Simulation summary

Compound, Symmetry, Case, Functional, Volume [Å³/atom]
AgAuCuSbTe4, P222, -, HSE06 hybrid DFT, 27
tetragonal IrRh2Zn, No. 119, -, r2SCAN meta-GGA, 14
orthorhombic SnGeSi6, No. 25, at p = 1 GPa, GFN1-xTB (tight binding), 23
Ra2ZrSnO6, Fm-3m, +2% biaxial strain in the (001) plane, DFT (PBEsol), 15